[MS2] tetragonal intermetallic ZrTiAu (space group No. 107), on the lattice of ZrTiPd: calculated VBM–CBM gap = 0.00 eV
[HSE06] K2PbSe2 (space group P-3m1): calculated VBM–CBM gap = 1.79 eV
[DD-RSH-CAM] orthorhombic B3NP2 (space group No. 44), +3.6% uniaxial strain along [001], other dimensions held: calculated VBM–CBM gap = 1.56 eV
[HSE06] Mg2Cd2SSe3 (space group P3m1), -1% biaxial strain in the (11-20) plane: calculated VBM–CBM gap = 2.29 eV